[r2SCAN + SOC] La2Ru3Ge5 (lanthanum ruthenium germanide) (space group Ibam, #72), relaxed using the r2SCAN functional, c the shortest axis and b the longest: product ρλ of resistivity and mean free path (constant mean free path, along a) = 81.8 ×10⁻¹⁶ Ω m², product ρλ of resistivity and mean free path (constant mean free path, along b) = 142 ×10⁻¹⁶ Ω m², product ρλ of resistivity and mean free path (constant mean free path, along c) = 56.5 ×10⁻¹⁶ Ω m², product ρλ of resistivity and mean free path (constant mean free path, from the conductivity's mean over directions) = 81.1 ×10⁻¹⁶ Ω m²
[PBEsol] Ca-Cu-In compound CaCu4In (space group F-43m, #216), relaxed using the r2SCAN functional: product ρλ of resistivity and mean free path (constant mean free path) = 11.7 ×10⁻¹⁶ Ω m²
[HSE06] Li-Mg-Tl compound LiMg2Tl (space group Fm-3m, #225), relaxed using the r2SCAN functional (remark: the lattice has imaginary phonons at 295 K in one or more functionals): product ρλ of resistivity and mean free path (constant mean free path) = 23.6 ×10⁻¹⁶ Ω m²
[r2SCAN + SOC] B2 AuMg (space group Pm-3m, #221), relaxed using the r2SCAN functional: product ρλ of resistivity and mean free path (constant mean free path) = 8.98 ×10⁻¹⁶ Ω m²